First-principles data

formula; system; functional; remark; result
O interstitial near the amorphous HfO₂/amorphous Al₂O₃ interface; on the a-Al₂O₃ side, 1.5 Å from interface 1, bonds: 2 O at charge +2, 2 Al and 1 Hf at charge -2; HISS; "one site in one model; the glass itself may hold the carrier; the same calculation in HSE06 missed its lab check"; transition level above valence band of amorphous HfO2 (+2/0) 0.51 eV
gaseous Ti(OMe)4(OMe2)⁻; doublet, anion of: (dimethyl ether)tetramethoxotitanium; ωB97X-D3(BJ); -; "highest Hirshfeld spin population on one methoxo ligand 0.04; Hirshfeld spin population on the dimethyl ether ligand 0.02"
GaN:Sr,Ti (25 and 25 cat%, respectively), layered hexagonal structure with the layers fixed flat; zero pressure, one Ga₂₄Sr₁₂Ti₁₂N₄₈ SQS; HSE06 on r²SCAN+rVV10 geometries; not checked against measurements; energy relative to the wurtzite phase 281.0 meV per formula unit
H-covered diamond(001)-2×1; reaction SiH3(g) + H* → SiH4(g) (abstraction by a radical) at a surface C atom, 1.01 nm² cell; r²SCAN+rVV10; not checked against measurements; "adsorption energy before reaction (negative if bound) -0.18 eV; reaction energy (from the separated reactants to the separated products) 0.58 eV; reaction energy (from the separated reactants to the adsorbed products, before desorption) 0.35 eV; desorption energy of the gaseous product 0.23 eV"